DFT results

TiN (titanium(III) nitride) in #225, free-standing 0.45 nm thick (110) film, thickness of 3 atomic planes by RPBE on rescaled r2SCAN geometries (remark: not checked against measurements) → per-atom excess energy E_exc vs. bulk (0 K) 0.676 eV atom⁻¹, excess energy per unit nominal surface area at 0 K 2.52 J m-2
Al (aluminium) in #225, free-standing 1.15 nm thick (111) film, thickness of 5 atomic planes by PBEsol on rescaled r2SCAN geometries (remark: not checked against measurements) → per-atom excess energy E_exc vs. bulk (0 K) 0.171 eV atom⁻¹, excess energy per unit nominal surface area at 0 K 0.98 J m-2
Ta (elemental tantalum) in #229, free-standing 0.65 nm diameter [100] nanowire, 6 atoms per period by RPBE on rescaled r2SCAN geometries (remark: not checked against measurements) → per-atom excess energy E_exc vs. bulk (0 K) 1.633 eV atom⁻¹, excess energy per unit nominal surface area at 0 K 2.29 J m-2
Ru (elemental ruthenium) in #194, free-standing 0.41 nm thick (11-20) film, thickness of 3 atomic planes by RPBE on rescaled r2SCAN geometries (remark: not checked against measurements) → per-atom excess energy E_exc vs. bulk (0 K) 1.218 eV atom⁻¹, excess energy per unit nominal surface area at 0 K 2.87 J m-2
NiAl (nickel monoaluminide) in #221, free-standing 0.94 nm diameter [110] nanowire, 24-atom Al₁₂Ni₁₂ repeat unit by r2SCAN (remark: not checked against measurements) → per-atom excess energy E_exc vs. bulk (0 K) 0.707 eV atom⁻¹, excess energy per unit nominal surface area at 0 K 2.27 J m-2
Co (cobalt metal) in #194, free-standing 0.86 nm diameter [10-10] nanowire, 24 atoms per period by PBEsol (remark: not checked against measurements) → per-atom excess energy E_exc vs. bulk (0 K) 0.934 eV atom⁻¹, excess energy per unit nominal surface area at 0 K 3.12 J m-2
Al₃Sc (scandium trialuminide) in #221, free-standing 1.31 nm diameter [111] nanowire, 56-atom Al₄₂Sc₁₄ repeat unit by PBEsol on rescaled r2SCAN geometries (remark: not checked against measurements) → per-atom excess energy E_exc vs. bulk (0 K) 0.550 eV atom⁻¹, excess energy per unit nominal surface area at 0 K 1.70 J m-2
Mo in Im-3m, free-standing 2.28 nm thick (111) film, 25 atomic layers by r2SCAN (remark: not checked against measurements) → per-atom excess energy E_exc vs. bulk (0 K) 0.277 eV atom⁻¹, excess energy per unit nominal surface area at 0 K 3.22 J m-2
Au (gold) in #225, free-standing 0.47 nm diameter [111] nanowire, 7 atoms per period by RPBE on rescaled r2SCAN geometries (remark: not checked against measurements) → per-atom excess energy E_exc vs. bulk (0 K) 0.826 eV atom⁻¹, excess energy per unit nominal surface area at 0 K 0.85 J m-2
W (wolfram) in #229, free-standing 0.76 nm diameter [100] nanowire, 9 atoms per period by RPBE on rescaled r2SCAN geometries (remark: not checked against measurements) → per-atom excess energy E_exc vs. bulk (0 K) 1.738 eV atom⁻¹, excess energy per unit nominal surface area at 0 K 3.26 J m-2
TaP (tantalum monophosphide) in #109, free-standing 0.43 nm thick (112) film, 4 atomic layers thick, inequivalent surfaces, Ta termination on top by RPBE on rescaled r2SCAN geometries (remark: not checked against measurements) → per-atom excess energy E_exc vs. bulk (0 K) 0.772 eV atom⁻¹, excess energy per unit nominal surface area at 0 K 1.68 J m-2
RuSi in Pm-3m, free-standing 0.73 nm thick (100) film, 5 atomic layers, both faces Si-terminated by r2SCAN (remark: not checked against measurements; magnetic here, unlike the bulk, perhaps spuriously) → energy ΔE above the bulk crystal at T = 0 K with diamond-phase Si as the reservoir for atoms in excess of stoichiometry 0.486 eV atom⁻¹, 0 K surface excess energy per nominal area with a diamond-cubic silicon reservoir for off-stoichiometric atoms 2.29 J m-2
NbP in I41md, free-standing 0.49 nm diameter [100] nanowire, 4 atoms per repeat, as Nb2P2 by r2SCAN (remark: not checked against measurements) → per-atom excess energy E_exc vs. bulk (0 K) 1.785 eV atom⁻¹, excess energy per unit nominal surface area at 0 K 2.20 J m-2
Mo₂N (dimolybdenum nitride) in #141, free-standing 0.59 nm diameter [001] nanowire, 18-atom Mo₁₂N₆ repeat unit by RPBE on rescaled r2SCAN geometries (remark: not checked against measurements) → per-atom excess energy E_exc vs. bulk (0 K) 1.071 eV atom⁻¹, excess energy per unit nominal surface area at 0 K 2.08 J m-2
RhAl (rhodium aluminide) in #221, free-standing 0.57 nm diameter [110] nanowire, 8-atom Al₄Rh₄ repeat unit by RPBE on rescaled r2SCAN geometries (remark: not checked against measurements) → per-atom excess energy E_exc vs. bulk (0 K) 1.339 eV atom⁻¹, excess energy per unit nominal surface area at 0 K 2.23 J m-2
CoSi (cobalt monosilicide) in #198, free-standing 0.44 nm thick (100) film, 8 layers of atoms, each face ending in cobalt and silicon, cut 0.87 Å above the Co/Si layer beneath by PBEsol on rescaled r2SCAN geometries (remark: not checked against measurements; the relaxation wasn't fully converged) → per-atom excess energy E_exc vs. bulk (0 K) 0.671 eV atom⁻¹, excess energy per unit nominal surface area at 0 K 2.23 J m-2
Ir in Fm-3m, free-standing 0.19 nm thick (100) film, 1 atomic layer by PBEsol on rescaled r2SCAN geometries (remark: not checked against measurements; the relaxation wasn't fully converged) → per-atom excess energy E_exc vs. bulk (0 K) 3.273 eV atom⁻¹, excess energy per unit nominal surface area at 0 K 3.57 J m-2
NbSi₂ (niobium disilicide) in #180, free-standing 0.88 nm thick (0001) film, thickness of 4 atomic planes by r2SCAN (remark: not checked against measurements) → per-atom excess energy E_exc vs. bulk (0 K) 0.490 eV atom⁻¹, excess energy per unit nominal surface area at 0 K 2.36 J m-2
IrSi (iridium monosilicide) in #62, free-standing 0.83 nm thick (100) film, 9-atomic-layer slab, Si-terminated on both sides, unrelaxed spacing of 1.00 Å to the subsurface Ir layer by PBEsol on rescaled r2SCAN geometries (remark: not checked against measurements) → per-atom excess energy E_exc vs. bulk (0 K) 0.601 eV atom⁻¹, excess energy per unit nominal surface area at 0 K 2.85 J m-2
NiSi₂ (nickel disilicide) in #225, free-standing 0.47 nm diameter [110] nanowire, 5-atom Ni₂Si₃ repeat unit by PBEsol on rescaled r2SCAN geometries (remark: not checked against measurements) → energy per atom relative to the bulk crystal at 0 K (excess atoms referenced to Ni metal) 1.269 eV atom⁻¹, excess energy normalised by nominal surface area (T = 0 K, extra atoms referred to nickel metal) 1.82 J m-2
Al₃Ti (titanium trialuminide) in #139, free-standing 0.79 nm thick (101) film, D022 structure, 9 atomic layers, both faces Al-terminated and cut 0.87 Å above the next Al layer by PBEsol on rescaled r2SCAN geometries (remark: not checked against measurements) → energy per atom relative to the bulk crystal at 0 K (excess atoms referenced to Al metal) 0.424 eV atom⁻¹, excess energy normalised by nominal surface area (T = 0 K, extra atoms referred to aluminum metal) 1.71 J m-2
RhSi (rhodium monosilicide) in #62, free-standing 1.06 nm diameter [010] nanowire, 20-atom Rh₁₀Si₁₀ repeat unit by r2SCAN (remark: not checked against measurements; partly reconstructed from the ideal cut) → per-atom excess energy E_exc vs. bulk (0 K) 0.759 eV atom⁻¹, excess energy per unit nominal surface area at 0 K 2.36 J m-2
CoSi₂ (cobalt disilicide) in #225, free-standing 1.74 nm thick (111) film, 17 atomic planes thick, silicon outermost on each side, initially 1.53 Å from the silicon plane beneath by RPBE on rescaled r2SCAN geometries (remark: not checked against measurements) → energy ΔE above the bulk crystal at T = 0 K with diamond-phase Si as the reservoir for atoms in excess of stoichiometry 0.153 eV atom⁻¹, 0 K surface excess energy per nominal area with a diamond-cubic silicon reservoir for off-stoichiometric atoms 1.66 J m-2
CoAl in Pm-3m, free-standing 1.27 nm diameter [100] nanowire, 32 atoms per repeat, as Al16Co16 by RPBE on rescaled PBEsol geometries (remark: not checked against measurements) → per-atom excess energy E_exc vs. bulk (0 K) 0.519 eV atom⁻¹, excess energy per unit nominal surface area at 0 K 2.27 J m-2